DFT results

Calculations on a Pd monomer at a close-packed step on Ni(100) with RPBE yield a dNN(Ni) at the step foot of 2.55 angstrom, a Bader atomic charge at the step foot of -0.22 e and a Hirshfeld spin moment, absolute value, at the step's foot of 0.24 μB.
Calculations on an isolated Co atom adsorbed on Cu(111) covered by two pseudomorphic Ni overlayers with DFT-PBEsol (remark: the added element's arrangement is assumed) yield a d_min(adatom–Ni) at the saddle point of the lowest-energy hopping path of 2.16 angstrom, a transition-state height above the clean surface's topmost atom, for the lowest-barrier hop of 1.56 angstrom, a Bader partial charge at the lowest-barrier hop's transition state of 0.18 e and an abs(ms) of the adatom from Hirshfeld partitioning, saddle point of the lowest-barrier hop of 2.16 μB.